With r2SCAN meta-GGA, we obtain for triclinic Zn3Ga3Al2 (P-1, triclinic) a field gradient Vzz (Al) of -1.01 ×10²¹ V/m², a field gradient's asymmetry (Al) of 0.26, a quadrupole coupling size (Al) of 3.59 MHz and a highest NQR line (Al) of 1.06 MHz.
With r2SCAN meta-GGA, we obtain for orthorhombic La6CuAg5 (Cmmm, orthorhombic) an absorption of a small sphere in water (400 to 700 nm) of 27 μm²/μm³ and an absorption of a small sphere in water (700 to 1350 nm) of 7.6 μm²/μm³.
Calculations on orthorhombic Mg6Ni2Sn (Immm, orthorhombic) with r2SCAN meta-GGA yield an absorption of a small sphere in water (400 to 700 nm) of 14 μm²/μm³ and an absorption of a small sphere in water (700 to 1350 nm) of 4.5 μm²/μm³.
With r²SCAN+rVV10, we obtain for monoclinic CsPb3Cl7 (C2/m, monoclinic) a mean Bader basin volume (Cs) of 37.6 Å³, a mean Bader basin volume (Pb) of 23.9 Å³ and a mean Bader basin volume (Cl) of 31.3 Å³.